Computed values

An O atom (bonded to 1 In, 1 Ga and 2 Zn; 3.24 Å from the defect) at interstitial H (charge -1; as H on metal; nearest metals In at 1.8 Å, Zn at 1.8 Å, In at 2.8 Å, Zn at 2.8 Å and Zn at 3.0 Å) in amorphous In-Ga-Zn oxide (In:Ga:Zn = 3:1:2) was studied in LAK on r2SCAN geometries (remark: such values missed their lab check; a learned potential made the glass; usually not the lowest form at this charge; includes a lasting rearrangement of the glass), where its NQCC C_Q for ¹⁷O equals -2.67 MHz. Within r²SCAN, an O atom (bonded to 1 Ga and 2 Zn at 1.81 to 1.97 Å) in amorphous In-Ga-Zn oxide (In:Ga:Zn = 1:3:6) (defect-free, quenched sample 3) (remark: such values missed their lab check; a learned potential made the glass) is found to have a NQCC C_Q for ¹⁷O of 5.36 MHz and a quadrupolar asymmetry of 0.80. Within LAK on r2SCAN geometries, an O atom (of a hydroxyl; neighbours In at 2.12 Å (which has 6 O), In at 2.23 Å (5 O), In at 2.58 Å (5 O); H at 0.978 Å; 0.98 Å from the defect) at interstitial H (charge -1; as a hydroxyl; nearest metals Ga at 2.4 Å, In at 2.6 Å, In at 2.7 Å, Ga at 2.7 Å and Ga at 2.9 Å) in low-density amorphous InGaZnO4 (5.53 g/cm³) (remark: such values missed their lab check; a learned potential made the glass; metals trap two of the electrons, and in HSE06 such forms are almost never as stable as charge +1; the sign means little, as η is near 1) is found to have a NQCC C_Q for ¹⁷O of -5.30 MHz and a quadrupolar asymmetry of 0.80. An O atom (bonded to 3 In at 2.06 to 2.19 Å) in amorphous In-Ga oxide (In:Ga = 1:1) (defect-free, quenched sample 1) was studied in LAK on r2SCAN geometries (remark: such values missed their lab check; a learned potential made the glass), where its NQCC C_Q for ¹⁷O equals 4.30 MHz.